Formula & Space group & System & Theory & Remark & Result & lab value \\
\hline
CH3CH2CH3 adsorbed on Al-terminated Al3Ti(110) & - & - & RPBE//rev-vdW-DF2 & the same calculation in rev-vdW-DF2 missed its lab check & adsorption energy (negative values indicate binding) 0.11 eV; formation energy referenced to gas-phase CH$_4$ and H$_2$ 1.72 eV & - \\
diamond cubic Si & Fd-3m & As on Si's site next to Zn on Si's site, charge +1, spin 1, about C3v symmetry, nucleus: As with 3 Si at 2.39 Å and 1 Zn at 2.44 Å, part of the defect, 2.44 Å from the atom with the most spin & HSE06 & the ground state is unsure; probably depends on the cell's size; rough, as it's sensitive to the k-mesh; the isotropic part lacks core polarization; in a test radical the isotropic part was over 25% off the all-electron value & ⁷⁵As isotropic hyperfine coupling constant a$_{iso}$ -21.0 MHz; ⁷⁵As dipolar hyperfine coupling A$_{dip}$ (A∥ = A$_{iso}$ + 2A_dip) -1.68 MHz & - \\
substitutional N at the O site in amorphous InGaZnO$_4$ & - & O site originally coordinated by Ga (2.02 Å) and three In (2.11, 2.16 and 2.29 Å) & HISS & a learned potential made the glass; not checked against measurements, and a related check on crystals missed; a single hole may be bound too weakly; one site in one model & (0/−) charge transition level below the CBM 1.42 eV; (0/−) charge transition level above the VBM 2.13 eV & - \\
rock salt GaN with Zn on 16.7% of the cation sites and Ti on 16.7% of the cation sites & - & stress-free, one quasi-random Ga32Zn8Ti8N48 cell & PBEsol & the same calculation in r2SCAN+rVV10 missed its lab check & energy relative to the wurtzite phase 551.9 meV per formula unit & - \\
gas-phase reaction MoOF4 + cyclo[NHSiH2NHSiH2] → MoO(cyclo[NSiH2NHSiH2])F3 + HF & - & second reactant: a molecular model of a silazane ring of two Si; surface modeled: silicon nitride & r2SCAN-D4//ωB97X-D3(BJ) (ωB97X-V for some structures) & not checked against measurements; the saddle lies below the separated products; a structure keeps a stray imaginary mode & ΔH‡(298 K) relative to separated reactants on the singlet surface 12.1 kJ mol⁻¹ & - \\
gas-phase dissociative electron attachment e⁻ + MeOCH2CH2OMe → CH3OCHCH2OCH3⁻ (as loosely held pieces) + H & - & parent molecule: 1,2-dimethoxyethane & ωB97M-V//ωB97X-D3(BJ) & not checked against measurements & thermodynamic threshold (T = 0 K) 2.68 eV & - \\
elementary step CH$_2$NC* → CH$_2$* + CN* on Si-terminated RhSi(011) in the MnP structure (b < a < c setting) & - & - & r2SCAN+rVV10//rev-vdW-DF2 & the same calculation in rev-vdW-DF2 missed its lab check & reaction barrier measured from the adsorbed reactant 1.31 eV & - \\
wurtzite CdS & - & interstitial Mo (Mo$_{i}$) & r2SCAN+rVV10 & - & Bader charge of the Mo atom in charge state +3 1.41 e; Bader charge of the Mo atom in charge state +1 0.74 e; Bader charge of the Mo atom in charge state 0 0.88 e & - \\
bixbyite In$_2$O$_3$ & - & Si-on-In substitution next to a F-on-O substitution (SiIn–FO), charge +2, on the In site with 6 O at 2.13 to 2.23 Å, atom: Si with 4 O at 1.67 to 1.70 Å, part of the defect & r2SCAN & - & ground-state Bader charge of Si 3.16 e & - \\
non-crystalline In–Ga–Zn oxide with [In]:[Ga]:[Zn] = 2:1:1 & - & In atom (bonded to 5 O and 1 H; to 6 O without the defect; 2.14 Å from the defect) at an O vacancy holding two H (charge 0; as two H on metals; the missing O was bonded to 3 In and 1 Zn; nearest metals In at 2.0 Å, In at 2.2 Å, In at 2.3 Å, Zn at 3.1 Å and Ga at 3.6 Å) & LAK on r2SCAN geometries & such values missed their lab check, which had only other elements; a learned potential made the glass; the sign means little, as η is near 1 & ¹¹⁵In NMR quadrupolar coupling parameter C_Q 180 MHz & - \\
monoclinic HfO$_2$ & - & P-on-Hf substitution (PHf), net magnetization 1 μB (q = 0), 0 μB (q = -1) & DD-r2SCAN & one charge is never the lowest (negative U); the host also self-traps holes; such barriers missed their lab check, and real ones can be far lower & classical barrier to hole trapping by the defect in charge state -1, from configuration-coordinate curves 0.98 eV; Marcus-theory energy barrier to hole capture, initial charge -1 0.60 eV & - \\
clean NiSi(010) (Pnma setting, b the shortest axis) & - & N atom (bonded to H and 2 C, and to Si of the surface) of intact adsorbed HNMe2, coverage = 0.89/nm2 & r2SCAN ΔSCF on r2SCAN+rVV10 geometries & its lab check passed, but had no case like this; the thin slab distorts; the surface is metastable, as it has a lower form & binding energy of the N 1s photoemission line (zero at the Fermi level, calibrated using one measured line) 401.04 eV & - \\
V_O with 2 N substituting for 2 adjacent O, near the amorphous Al$_2$O$_3$/amorphous InGa$_3$Zn$_2$O$_8$ interface & - & in the amorphous Al$_2$O$_3$, 0.7 Å away from interface 1 & TASK & one site in one model; the glass itself may hold the carrier; includes a wider rearrangement of the stack; the same calculation in HSE06 missed its lab check & trap energy E$_T$ − E$_V$ for the +4/+3 transition, with respect to the a-InGa$_3$Zn$_2$O$_8$ valence band 0.34 eV; trap energy E$_T$ − E$_V$ for the +2/0 transition, with respect to the a-InGa$_3$Zn$_2$O$_8$ valence band 0.77 eV & - \\
cleavage of adsorbed SiClI into adsorbed SiI and one Cl adatom on the Si-terminated (021) face of TiSi$_2$ in the C49 structure (lattice constants ordered a < c < b) & - & - & optB88-vdW//rev-vdW-DF2 & the same calculation in rev-vdW-DF2 missed its lab check; the saddle has no imaginary mode on a rigid slab; the surface itself rearranges & reaction barrier measured from the adsorbed reactant 0.21 eV & - \\
NbC & No. 225 & - & r2SCAN & - & cell length a 4.479 angstrom & a = 4.47 Å (face centered cubic) \\
titanium-doped tetragonal-phase Hf$_{0.5}$Zr$_{0.5}$O$_2$ (P42/nmc), doping level 12.5% of cation sites & - & on a (001) polar-phase template at +2% epitaxial strain, in its own energetically favored orientation, one Hf$_{14}$Zr$_{14}$Ti$_4$O$_{64}$ quasirandom configuration & r2SCAN+rVV10 & the tetragonal cell is distorted, and is tetragonal only on average & Bader charge of Ti (average) 2.34 e; Bader charge of Hf (average) 2.73 e; Bader charge of Zr (average) 2.70 e; Bader charge of O (average) -1.33 e & - \\
bare TiN(100) & - & butylphosphonic acid adsorbed, 1.16 nm² cell, gas at 10 Pa & transition-state theory on optB88-vdW//r2SCAN+rVV10 & not checked against measurements; the adsorbed molecule has all but reacted & log10 of the fractional coverage of physisorbed or chemisorbed intact molecules in equilibrium with the gas at 250 °C, not counting reactions -2.4 & - \\
bare Pt(111) & - & MoO2Cl2 adsorbed on a full inhibitor layer of butanethiol (bound by BuSH → C4H9S* + ½ H2; 5.4 per nm²), less one molecule per cell,, 1.67 nm² cell, gas at 10 Pa & transition-state theory on rev-vdW-DF2//r2SCAN+rVV10 & not checked against measurements; it binds more strongly between the inhibitors; rates may be too high at low temperature; the adsorbed precursor is ionized, so this holds only at about one per cell; with estimated vibrations & log10 of the fractional coverage of physisorbed or chemisorbed intact molecules in equilibrium with the gas at 400 °C, not counting reactions -6.2 & - \\
gas-phase reaction GaCl2(NHMe) → GaHCl2 + HN=CH2 & - & - & PBE0-D3(BJ) & not checked against measurements & H$_{TS}$ − H$_{reactants}$ at 298 K, single step 180.0 kJ mol⁻¹; single-step entropy of activation, ΔS‡, at 298 K and 1 bar -14 J/(mol K) & - \\
PtAl & No. 198 & freestanding (100) thin film (t = 2.19 nm), 18-atomic-layer slab, Al/Pt termination on both sides, each cleaved 0.92 Å above the next Al/Pt layer, in-plane current along the more conductive <100> direction at 300 K & PBEsol on rescaled r2SCAN geometries & not checked against measurements & width-normalised ballistic conductance for a chemical potential shift of -0.2 eV 7.21 G₀/nm; width-normalised ballistic conductance for a chemical potential shift of -0.1 eV 6.34 G₀/nm; width-normalised ballistic conductance for a chemical potential shift of +0.1 eV 5.27 G₀/nm; width-normalised ballistic conductance for a chemical potential shift of +0.2 eV 6.18 G₀/nm & - \\
the gas-phase dissociative ionization e⁻ + PdCp(OH) → PdCp + OH⁺ + 2 e⁻ & - & - & B2GP-PLYP-D3(BJ)//ωB97X-D3(BJ) & not checked against measurements; a ground state's spin is unsure; a structure keeps a stray imaginary mode & thermodynamic threshold (T = 0 K) 15.63 eV & - \\
TiAl & No. 123 & unsupported Ø 0.85 nm nanowire with [100] axial orientation, made, indices of the four-atom cell, 14 atoms per repeat, as Al7Ti7, 300 K, current along the wire & PBEsol on rescaled r2SCAN geometries & not checked against measurements; very sensitive to the Fermi level & ballistic conductance for a Fermi level shift of -0.2 eV 3.33 G₀; ballistic conductance for a Fermi level shift of -0.1 eV 1.93 G₀; ballistic conductance for a Fermi level shift of +0.1 eV 2.73 G₀; ballistic conductance for a Fermi level shift of +0.2 eV 2.96 G₀ & - \\
perovskite SrHfO3 with 4 Ca for Sr in 8 formula units & - & one quasi-random cell, stress-free, space group Pm, pseudocubic axes a ≤ b ≤ c & r2SCAN+rVV10 & not checked against measurements; the perovskite cell's tilts and polarity may come from its cation order & average cation–anion–cation bond angle between linked octahedra 151.4 degrees; greatest deviation of any interaxial angle from 90° 1.0 degrees & - \\
single gas-phase pair of neutral Ca and Sb atoms & - & unrestricted formalism, lowest electronic state obtained & scalar-relativistic LDA & unlike r2SCAN's & excess of α over β electrons at an interatomic distance of 0.4 Å 1; excess of α over β electrons at an interatomic distance of 0.6 Å 1 & - \\